Simulation summary

- CaO (Fm-3m, cubic), in tension along [110], other stresses relaxed: r2SCAN (remark: past the first instability in r2SCAN) distance between the Ca-O neighbours that the load stretches most (at 32.5% tensile strain) 2.819 Å, distance between the Ca-O neighbours that the load stretches most (at 35% tensile strain) 2.858 Å, distance between the Ca-O neighbours that the load stretches most (at 37.5% tensile strain) 2.898 Å
- zinc-blende InP (F-43m), Pd on In's site, net spin 2 μB at charge -1 and 1 μB at charge -2: HISS (remark: the spin is unsure; such values missed their lab check) relaxation energy (charge -1, from the geometry of charge -2) 0.18 eV, Huang Rhys factor (charge -1, from the geometry of charge -2) 12, effective phonon energy (charge -1, along the -1/-2 configuration coordinate) 13 meV, relaxation energy (charge -2, from the geometry of charge -1) 0.17 eV, Huang Rhys factor (charge -2, from the geometry of charge -1) 12, effective phonon energy (charge -2, along the -1/-2 configuration coordinate) 13 meV